Computed values

tetragonal Hg₂GeSiAs₄ (space group I4̄)
functional: r²SCAN+rVV10
volume: 24.4 Å³/atom

monoclinic ZnBePN₃ (space group Cc)
functional: r²SCAN+rVV10
volume: 9.0 Å³/atom

monoclinic Li₄₈MoO₂₂N (space group Pm)
functional: r²SCAN
volume: 8.1 Å³/atom

orthorhombic Mn₂Bi (space group Cmcm)
functional: r²SCAN
volume: 22.4 Å³/atom